DFT results

compound & symmetry & case & method & remark & result \\
\hline
RuSe2 & C2/m, monoclinic & strained +1.2% in shear between [001] and [010] & r²SCAN+D3(BJ) & - & lowest ω_opt(Γ) (< 0 if imaginary) 105.6 cm^-1 \\
rhombohedral NbKO3 & - & [1-100] axis strained uniaxially by +0.75% & HSE06 & doubtful: the cells may differ in a second way, such as a distortion that only some of them made, so their differences needn't come from the stated change & computed E_gap 3.6 eV \\
Pd2NiTi & P4/mmm, tetragonal & under an applied pressure of 3 GPa & EAM (force field) & - & lowest ω_opt(Γ) (< 0 if imaginary) 124.7 cm^-1 \\
YPdZn2Al & Imm2 & - & BEEF-vdW & - & electronic density of states near the Fermi level (within about 0.2 eV) 0.515 states/eV per atom \\
In3Sc4N7 & R3m, rhombohedral & [0001] axis strained uniaxially by -4.5% & PBEsol & - & V/N 11 A^3/atom \\
CuScLa2 & P4mm, tetragonal & - & vdW-DF & doubtful & electronic density of states near the Fermi level (within about 0.2 eV) 1.479 states/eV per atom \\
W2AlCuO8 & C2/c, monoclinic & - & HSEsol & doubtful & m_h* (harmonic average over directions) 3.344 m_0 \\
Sn2ZnY & P4/nmm, tetragonal & biaxially strained by +0.5% in the (001) plane & r²SCAN+SOC & - & V/N 23 A^3/atom \\